DFT results

crystal; case; functional; longest distance from Ca to its first shell of neighbours [Å]; change in volume [%]
CrB-type CaSi; at 6 GPa; PBEsol; 3.771; -8.453